gas-phase EI fragmentation pathway SnF(NH₂) + e⁻ → [SnF]⁺ + NH₂ + 2e⁻ by ωB97M-V//ωB97X-D3(BJ) (remark: not checked against measurements) => thermochemical reaction threshold ΔE(0 K) 10.56 eV
gas-phase dissociative electron attachment e⁻ + Ga(iPr)3 → Ga(iPr)2⁻ + iPr by PBE0-D3(BJ)//ωB97X-D3(BJ) (remark: not checked against measurements) => thermochemical reaction threshold ΔE(0 K) 1.59 eV
dipolar dissociation (DD) channel e⁻ + Ca(OH)₂ → [OH]⁻ + [Ca(OH)]⁺ + e⁻ (gas phase) by r²SCAN-D4//ωB97X-D3(BJ) (remark: not checked against measurements) => thermochemical reaction threshold ΔE(0 K) 8.29 eV
gas-phase EI fragmentation pathway Ga(CF₃)₂ + e⁻ → [Ga(CF₃)]⁺ + CF₃ + 2e⁻ by B2GP-PLYP-D3(BJ)//ωB97X-D3(BJ) (remark: not checked against measurements) => thermochemical reaction threshold ΔE(0 K) 9.58 eV
H⁻ + CFClI⁺ ion-pair channel of gas-phase CHFClI under electron impact by PBE0-D3(BJ)//ωB97X-D3(BJ) (remark: not checked against measurements) => thermochemical reaction threshold ΔE(0 K) 11.22 eV
the gas-phase dissociative ionization e⁻ + SeHEt → SeH + C2H5⁺ + 2 e⁻ by ωB97M-V//ωB97X-D3(BJ) (remark: not checked against measurements) => thermochemical reaction threshold ΔE(0 K) 10.57 eV
F⁺ fragment ion production via e⁻ + SbF₂ → SbF + F⁺ + 2e⁻ in the gas phase by CCSD(T)//ωB97X-D3(BJ) (remark: not checked against measurements) => thermochemical reaction threshold ΔE(0 K) 21.83 eV
the gas-phase ion-pair formation e⁻ + GeH2(NMe2)2 → GeH(NMe2)2⁺ + H⁻ + e⁻ by PBE0-D3(BJ)//ωB97X-D3(BJ) (remark: not checked against measurements) => thermochemical reaction threshold ΔE(0 K) 8.55 eV
gas-phase dissociative electron attachment e⁻ + Mg(allyl)2 → Mg(allyl)⁻ + allyl by PBE0-D3(BJ)//ωB97X-D3(BJ) (remark: not checked against measurements) => thermochemical reaction threshold ΔE(0 K) 1.09 eV
gas-phase EI fragmentation pathway PtCl(CO)₂ + e⁻ → [PtCl(CO)]⁺ + CO + 2e⁻ by ωB97M-V//ωB97X-D3(BJ) (remark: not checked against measurements) => thermochemical reaction threshold ΔE(0 K) 10.70 eV
electron-induced ionization and fragmentation of an isolated RuH₂(CO) molecule into a rearranged RuH₂⁺ ion and a neutral CO fragment (2 outgoing electrons) by CCSD(T)//ωB97X-D3(BJ) (remark: not checked against measurements; a large triples correction) => thermochemical reaction threshold ΔE(0 K) 9.94 eV
electron-attachment-induced cleavage of vapor-phase IrOBr₂ into neutral IrBr₂ and the atomic oxygen anion by PBE0-D3(BJ)//ωB97X-D3(BJ) (remark: not checked against measurements) => thermochemical reaction threshold ΔE(0 K) 2.91 eV
electron-induced ion-pair dissociation of gaseous CoH(CO)₃ into CO⁺ and CoH(CO)₂⁻ by r²SCAN-D4//ωB97X-D3(BJ) (remark: not checked against measurements; the double hybrid and the other functionals disagree) => thermochemical reaction threshold ΔE(0 K) 14.03 eV
gas-phase dissociative electron attachment e⁻ + 1-C4F8 → CF3CFCFCF2 + F⁻, parent molecule: octafluoro-1-butene by B2GP-PLYP-D3(BJ)//ωB97X-D3(BJ) (remark: not checked against measurements) => thermochemical reaction threshold ΔE(0 K) 1.11 eV
electron-attachment-induced cleavage of vapor-phase Ti(SiCl₃)Cl₃ into neutral Ti(SiCl₃)Cl₂ and the atomic chlorine anion by PBE0-D3(BJ)//ωB97X-D3(BJ) (remark: not checked against measurements) => thermochemical reaction threshold ΔE(0 K) 0.17 eV
Cl⁺ fragment ion production via e⁻ + ZrCl₃(OCH₂CF₃) → ZrCl₂(OCH₂CF₃) + Cl⁺ + 2e⁻ in the gas phase by B2GP-PLYP-D3(BJ)//ωB97X-D3(BJ) (remark: not checked against measurements) => thermochemical reaction threshold ΔE(0 K) 17.89 eV
the gas-phase dissociative ionization e⁻ + GaEtCl2 → GaEtCl⁺ + Cl + 2 e⁻ by B2GP-PLYP-D3(BJ)//ωB97X-D3(BJ) (remark: not checked against measurements) => thermochemical reaction threshold ΔE(0 K) 11.16 eV
Mn⁺ + F + 2e⁻ channel of gas-phase MnF electron ionization by ωB97M-V//ωB97X-D3(BJ) (remark: not checked against measurements) => thermochemical reaction threshold ΔE(0 K) 11.96 eV
electron-attachment-induced NH₂ loss from gas-phase InF(NH₂) giving InF⁻ by B2GP-PLYP-D3(BJ)//ωB97X-D3(BJ) (remark: not checked against measurements) => thermochemical reaction threshold ΔE(0 K) 0.58 eV
reaction SiFCl₂Br(g) + e⁻ → SiFClBr⁻(g) + Cl(g) by CCSD(T)//ωB97X-D3(BJ) (remark: not checked against measurements) => thermochemical reaction threshold ΔE(0 K) 1.87 eV
the gas-phase dissociative electron attachment e⁻ + GaH2(NHMe) → GaH(NHMe)⁻ + H by PBE0-D3(BJ)//ωB97X-D3(BJ) (remark: not checked against measurements) => thermochemical reaction threshold ΔE(0 K) 2.16 eV
gas-phase dissociative ionization e⁻ + GeMe3 → GeMe2⁺ + CH3 + 2 e⁻ by PBE0-D3(BJ)//ωB97X-D3(BJ) (remark: not checked against measurements) => thermochemical reaction threshold ΔE(0 K) 9.86 eV
gas-phase dissociative ionization e⁻ + MgCp(NCO) → MgCp + NCO⁺ + 2 e⁻ by B2GP-PLYP-D3(BJ)//ωB97X-D3(BJ) (remark: not checked against measurements) => thermochemical reaction threshold ΔE(0 K) 16.68 eV
gas-phase dissociative ionization e⁻ + Mo(NtBu)(OH) → Mo(NtBu) + OH⁺ + 2 e⁻ by ωB97M-V//ωB97X-D3(BJ) (remark: not checked against measurements; a ground state's spin is unsure) => thermochemical reaction threshold ΔE(0 K) 18.00 eV
the gas-phase dissociative ionization e⁻ + TiCl4(PH3) → TiCl3(PH3) + Cl⁺ + 2 e⁻ by r²SCAN-D4//ωB97X-D3(BJ) (remark: not checked against measurements) => thermochemical reaction threshold ΔE(0 K) 16.68 eV
gas-phase DI channel e⁻ + GeCl₂(PH₃) → 2e⁻ + GeCl(PH₃)⁺ + Cl by B2GP-PLYP-D3(BJ)//ωB97X-D3(BJ) (remark: not checked against measurements) => thermochemical reaction threshold ΔE(0 K) 10.45 eV
dissociative ionization of gaseous NbCl₄(NCO) by electron impact to give NbCl₄ + NCO⁺ + 2 e⁻ by B2GP-PLYP-D3(BJ)//ωB97X-D3(BJ) (remark: not checked against measurements) => thermochemical reaction threshold ΔE(0 K) 15.15 eV
electron-attachment-induced cleavage of vapor-phase WHF₄ into neutral WHF₃ and the atomic fluorine anion by ωB97M-V//ωB97X-D3(BJ) (remark: not checked against measurements) => thermochemical reaction threshold ΔE(0 K) 1.55 eV
gas-phase dissociative electron attachment e⁻ + SiH2(NHtBu) → SiH(NHtBu)⁻ + H by B2GP-PLYP-D3(BJ)//ωB97X-D3(BJ) (remark: not checked against measurements) => thermochemical reaction threshold ΔE(0 K) 2.19 eV
BH(g) + e⁻ → B⁻(g) + H(g) by r²SCAN-D4//ωB97X-D3(BJ) (remark: not checked against measurements) => thermochemical reaction threshold ΔE(0 K) 2.72 eV
gas-phase dissociative ionization e⁻ + ZnCl(Me-amd) → ZnCl + Me-amd⁺ (rearranged) + 2 e⁻, Me-amd: N,N'-dimethylacetamidinato by r²SCAN-D4//ωB97X-D3(BJ) (remark: not checked against measurements) => thermochemical reaction threshold ΔE(0 K) 11.77 eV
gas-phase ion-pair formation e⁻ + CF3COMe → CH3C(O)CF2⁺ + F⁻ + e⁻, parent molecule: 1,1,1-trifluoroacetone by r²SCAN-D4//ωB97X-D3(BJ) (remark: not checked against measurements) => thermochemical reaction threshold ΔE(0 K) 10.29 eV